Calculated properties

1. amorphous SiO2 with 4.1 OH per nm², tricarbonyl(cycloheptatriene)molybdenum adsorbed, 1.45 nm² cell: ωB97M-V//r2SCAN+rVV10 (remark: not checked against measurements; one patch of a glass that a learned potential made; the slab has a lower form) adsorption energy of the intact molecule, negative when bound -1.16 eV